Calculated properties

Task: estimate the DD-PBE0 on HSE06 geometries result for phosphorus incorporated on the silicon sublattice paired with titanium incorporated on the silicon sublattice in β-silicon nitride (P6_3/m) (charge -2, spin 1/2, about C1 symmetry, nucleus: Si with 4 N at 1.68 to 1.75 Å, 3.1 Å from the atom with the most spin, the lower in isotropic coupling's size of 2 such) (remark: the isotropic part lacks core polarization).
Answer: isotropic ²⁹Si hyperfine parameter A_iso -19.3 MHz and b(²⁹Si) (A∥ = a + 2b) -0.48 MHz

Task: estimate the r2SCAN on HSE06 geometries result for beryllium incorporated on the silicon sublattice in 3C-silicon carbide (F-43m) (3C polytype, charge 0, spin 1, about C2v symmetry, nucleus: Si with 4 C at 1.87 to 1.90 Å, 1.87 Å from the atom with the most spin, mean of 2 alike) (remark: the isotropic part lacks core polarization).
Answer: isotropic ²⁹Si hyperfine parameter A_iso 10.2 MHz and b(²⁹Si) (A∥ = a + 2b) -0.76 MHz

Q: What does HSE06 give for S on Si's site next to Zn on Si's site in diamond cubic Si (Fd-3m) (charge +1, spin 1/2, about Cs symmetry, nucleus: Si with 4 Si at 2.35 to 2.37 Å, 2.36 Å from the atom with the most spin, mean of 2 alike) (remark: probably depends on the cell's size; the isotropic part lacks core polarization)?
A: The isotropic ²⁹Si hyperfine parameter A_iso is -6.68 MHz and the b(²⁹Si) (A∥ = a + 2b) is -5.48 MHz.

Task: estimate the DD-PBE0 on HSE06 geometries result for boron incorporated on the silicon sublattice paired with titanium incorporated on the hafnium sublattice in zircon-type hafnium silicate (charge 0, spin 1/2, about Cs symmetry, nucleus: Si with 4 O at 1.61 to 1.63 Å, 3.87 Å from the atom with the most spin) (remark: a lower, rearranged state exists; the isotropic part lacks core polarization).
Answer: isotropic ²⁹Si hyperfine parameter A_iso 1.44 MHz and b(²⁹Si) (A∥ = a + 2b) -0.24 MHz